r2SCAN+U run on MoO6ScSr2 (space group C2/m) finished: nearest neighbours (Mo–O) = 1.90 Å, nearest neighbours (Sc–O) = 2.08 Å, nearest neighbours (Sr–O) = 2.55 Å
r2SCAN+rVV10 run on AtBr4Rb (space group C2/c) finished: nearest neighbours (At–Br) = 2.74 Å, nearest neighbours (Rb–Br) = 3.52 Å
r2SCAN run on NiRh2 (space group Pmmm) finished: nearest neighbours (Ni–Ni) = 2.53 Å, nearest neighbours (Rh–Rh) = 2.58 Å
r2SCAN+rVV10 run on BrCdI2K (space group P21/m) finished: nearest neighbours (Cd–Br) = 2.66 Å, nearest neighbours (Cd–I) = 2.93 Å, nearest neighbours (K–Br) = 3.18 Å
r2SCAN+rVV10 run on BaMnS3Sr (space group Cmcm) finished: nearest neighbours (Mn–S) = 2.36 Å, nearest neighbours (Sr–S) = 2.95 Å, nearest neighbours (Ba–S) = 3.21 Å
r2SCAN run on AuCu3Y2 (space group Imm2) finished: nearest neighbours (Cu–Cu) = 2.33 Å, nearest neighbours (Cu–Au) = 2.50 Å, nearest neighbours (Y–Cu) = 2.98 Å
r2SCAN run on BeEuGd2O5 (space group P21/c) finished: nearest neighbours (Be–O) = 1.60 Å, nearest neighbours (Gd–O) = 2.30 Å, nearest neighbours (Eu–O) = 2.55 Å
r2SCAN+U run on CrGaNiO4 (space group Imma) finished: nearest neighbours (Ga–O) = 1.85 Å, nearest neighbours (Cr–O) = 1.98 Å, nearest neighbours (Ni–O) = 2.04 Å